First-principles data

zinc-blende SiC, (111)-plane biaxial strain: +3%, cell clamped out of plane by PET-OMAD-S (machine-learned potential) → strain energy 31.21 meV atom⁻¹, avg. in-plane stress (+ = tension) 15.11 GPa